Ca$_2$Pt$_3$AuGe$_4$ (space group C222) was studied in DFT (PBEsol), where its electronic density of states near the Fermi level (within about 0.4 eV) equals 0.433 states/eV per atom.
Within MN15-L, 4Ha-niobium(IV) selenide is found to have an electronic density of states near the Fermi level (within about 0.4 eV) of 0.726 states/eV per atom.
Within MS-B86bl, CuPt2NiAl4 (space group Pmmm) is found to have an electronic density of states near the Fermi level (within about 0.4 eV) of 0.296 states/eV per atom and a mixing enthalpy with respect to P4/mmm Pt$_3$NiAl$_4$ and P4/mmm Cu$_3$NiAl$_4$ of -17.54 meV atom⁻¹.
Within DFT (PBEsol), the point defect Va$_{Ga}^{×}$ (site 2 of 3) in Ca$_2$Zn$_3$Ga$_4$Sn (space group P-4m2) (supercell of 30 atoms) is found to have an electronic density of states near the Fermi level (within about 0.4 eV) of 0.300 states/eV per atom.